{"compound": "gallium antimonide", "space_group": "No. 216", "system": "Tl substituting for Ga at the (110) antiphase boundary, in the q = 0 charge state", "method": "HSE06 on r2SCAN geometries (VASP)", "remark": "not checked against measurements", "segregation energy at the site closest to the fault plane (negative = bound) [eV]": -0.067}
{"compound": "aluminum nitride", "space_group": "No. 186", "system": "zinc on an aluminum site at an I2-type (0001) stacking fault, in the q = -1 charge state", "method": "PBEsol on r2SCAN geometries", "remark": "not checked against measurements", "dopant segregation energy at the site closest to the fault plane, taken from the side of the polar fault with the lower dopant energy, negative values meaning segregation is favored [eV]": 0.148, "minimum segregation energy over sites near the planar fault, for the side of the polar fault on which the defect has the lower energy, negative if bound to the fault [eV]": -0.018}
{"compound": "gallium nitride", "space_group": "No. 186", "system": "silicon on a nitrogen site at an I2-type (0001) stacking fault, in the q = -1 charge state", "method": "r2SCAN", "remark": "not checked against measurements", "dopant segregation energy at the site closest to the fault plane, taken from the side of the polar fault with the lower dopant energy, negative values meaning segregation is favored [eV]": -0.036, "minimum segregation energy over sites near the planar fault, for the side of the polar fault on which the defect has the lower energy, negative if bound to the fault [eV]": -0.063}
{"compound": "ruthenium", "space_group": "No. 225", "system": "In_Ru at the (111) CTB", "method": "PBEsol on r2SCAN geometries", "remark": "not checked against measurements; the reference site may not be converged", "segregation energy at the site closest to the fault plane (negative = bound) [eV]": 0.381, "segregation energy at the lowest-energy site near the fault (negative = bound) [eV]": -0.074}
{"compound": "copper", "space_group": "No. 225", "system": "rhodium on the copper sublattice at the γus configuration for (110) slip by 1/2[11̄0]", "method": "PBEsol on r2SCAN geometries", "remark": "not checked against measurements", "segregation energy at the site closest to the fault plane (negative = bound) [eV]": 0.212, "segregation energy at the lowest-energy site near the fault (negative = bound) [eV]": 0.006}
{"compound": "aluminum phosphide", "space_group": "No. 216", "system": "substitutional Ge on the P site at the (111) intrinsic stacking fault, in the q = -1 charge state", "method": "r2SCAN (VASP)", "remark": "not checked against measurements; uncertain by about 0.005 eV from the potential step across the fault", "dopant segregation energy at the site closest to the fault plane, taken from the side of the polar fault with the lower dopant energy, negative values meaning segregation is favored [eV]": 0.008, "minimum segregation energy over sites near the planar fault, for the side of the polar fault on which the defect has the lower energy, negative if bound to the fault [eV]": -0.009}
{"compound": "iridium", "space_group": "No. 225", "system": "V substituting for Ir at an intrinsic stacking fault (ISF) on (111)", "method": "RPBE on r2SCAN geometries", "remark": "not checked against measurements", "segregation energy at the site closest to the fault plane (negative = bound) [eV]": -0.254}
{"compound": "indium arsenide", "space_group": "No. 216", "system": "substitutional S on the As site at the (111) intrinsic stacking fault, in the q = +1 charge state", "method": "PBEsol on rescaled r2SCAN geometries (VASP)", "remark": "not checked against measurements; uncertain by about 0.005 eV from the potential step across the fault", "dopant segregation energy at the site closest to the fault plane, taken from the side of the polar fault with the lower dopant energy, negative values meaning segregation is favored [eV]": -0.003, "minimum segregation energy over sites near the planar fault, for the side of the polar fault on which the defect has the lower energy, negative if bound to the fault [eV]": -0.009}
{"compound": "RuAl", "space_group": "Pm-3m", "system": "Hf on Ru's site at the antiphase boundary on (110), with a shift of 1/2[1-11], after sliding sideways from the ideal structure", "method": "RPBE on r2SCAN geometries", "remark": "not checked against measurements", "segregation energy at the site closest to the fault plane (negative = bound) [eV]": 0.042, "segregation energy at the lowest-energy site near the fault (negative = bound) [eV]": -0.032}
{"compound": "Pt substituting for one Al atom at a depth of 2.1 Å in Al/Co-terminated CoAl(110)", "method": "r2SCAN+rVV10 on rescaled rev-vdW-DF2 geometries", "remark": "the same calculation in rev-vdW-DF2 missed its lab check on pure metals; the slab may have a lower magnetic state; reference state: run without spin, though it may be magnetic", "solute segregation energy (zero at the corresponding site 4.1 Å deep, negative where this site is more stable) [eV]": -0.22}
{"compound": "Hf in place of one Co atom 0.9 Å below the Co/Si-terminated CoSi(100) surface", "method": "r2SCAN+rVV10 on rescaled rev-vdW-DF2 geometries", "remark": "the same calculation in rev-vdW-DF2 missed its lab check on pure metals; the slab may have a lower magnetic state", "solute segregation energy (zero at the corresponding site 4.3 Å deep, negative where this site is more stable) [eV]": -3.01}
{"compound": "silicon carbide", "space_group": "No. 186", "system": "B_Si at the (4,4) quadruple Shockley stacking fault (4SSF) on (0001), 4H, Zhdanov sequence towards the Si face, q = -1", "method": "PBEsol on rescaled r2SCAN geometries (VASP)", "remark": "not checked against measurements; uncertain by about 0.01 eV from the potential step across the fault", "segregation energy (on the site nearest the fault plane, negative if bound, from the bulk's hexagonal site, from the side of the polar fault on which the guest's energy is lower) [eV]": 0.131, "segregation energy (on the lowest site near the fault, negative if bound, from the bulk's hexagonal site, from the side of the polar fault on which the guest's energy is lower) [eV]": 0.109}
{"compound": "Si-terminated TaSi₂(101̄2) with one Ta atom 1.2 Å below the surface replaced by As", "method": "BEEF-vdW on rescaled rev-vdW-DF2 geometries", "remark": "the same calculation in rev-vdW-DF2 missed its lab check on pure metals; metastable, as the impurity lies lower away from the site; reference state: metastable, as a structure with a displaced host atom lies lower", "solute segregation energy (zero at the corresponding site 4.2 Å deep, negative where this site is more stable) [eV]": -1.81}
{"compound": "GaAs", "space_group": "F-43m", "system": "Sc on Ga's site at the intrinsic stacking fault on (111), charge 0", "method": "r2SCAN (VASP)", "remark": "not checked against measurements", "segregation energy at the site closest to the fault plane (negative = bound) [eV]": -0.123, "change in the fault energy per 1% of sites (of the Ga sites, estimated for a dilute random solution) [mJ/m²]": -2.4}
{"compound": "tungsten", "space_group": "No. 229", "system": "iron on the tungsten sublattice at the γus configuration for (112) slip by 1/2[111̄]", "method": "RPBE on r2SCAN geometries", "remark": "not checked against measurements", "segregation energy at the site closest to the fault plane (negative = bound) [eV]": -0.584}
{"compound": "Ti", "space_group": "P63/mmc", "system": "Cu on Ti's site at the I2 stacking fault on (0001)", "method": "PBEsol on r2SCAN geometries", "remark": "not checked against measurements", "segregation energy at the site closest to the fault plane (negative = bound) [eV]": -0.099, "segregation energy at the lowest-energy site near the fault (negative = bound) [eV]": -0.145}